Simulation summary

Formula, Case, Functional, Remark, Result
"WOCl₄/NH-terminated TiN(111), NH filling the next N layer", "intact molecule, surface coverage 1.08 nm^-2", r2SCAN+rVV10, an idealized termination, net Bader charge of the adsorbate -0.84 e; work function change upon adsorption 3.17 eV; absolute Hirshfeld spin moment of the adsorbate 0.98 μ_B
pristine rutile SnO₂(110), "ligand transfer O* + Htfac → O-H* + tfac* (tfac = trifluoroacetylacetonate), which hands tfac to a top Sn atom (originally bonded to 5 O), in-plane supercell area: 1.29 nm2", ωB97M-V//r2SCAN+rVV10, not checked against measurements; sensitive to the slab's thickness, reactant adsorption energy before reaction (negative means binding) -2.07 eV; E(product) − E(separated reactants) -3.41 eV